Calculations on NbW2Al [I41/amd] with PET-OMat-S (machine-learned potential) yield a formation energy from the elements of 0.13 eV/atom.

With RPA@PBEsol, we obtain for VCr$_{2}$B$_{4}$ [Immm] (remark: doubtful: it includes the strain energy of another functional's geometry) a formation energy from the elements of -0.59 eV/atom.

Calculations on GaAlSe$_{2}$ [I4/mcm] with PET-MAD-S 1.6 (machine-learned potential) yield a formation energy from the elements of -0.67 eV/atom.

Calculations on Zr$_{6}$FeGa$_{5}$ [Immm] with GAM (remark: doubtful: it includes the strain energy of another functional's geometry) yield a formation energy from the elements of -0.49 eV/atom.

Calculations on V$_{4}$Co$_{5}$P$_{5}$ [I$\bar{4}$] with PET-OMat-S (machine-learned potential) yield a formation energy from the elements of -0.61 eV/atom.

With HSE, we obtain for Sr$_{4}$SbAsBr$_{2}$ [P2$_{1}$/m] a formation energy from the elements of -1.70 eV/atom.

With rVV10, we obtain for MnIrO$_{4}$ [P2/m] a formation energy from the elements of -1.21 eV/atom.

Calculations on Nb$_{3}$TiC$_{2}$N$_{2}$ [P3m1] with r²SCAN yield a formation energy from the elements of -1.08 eV/atom.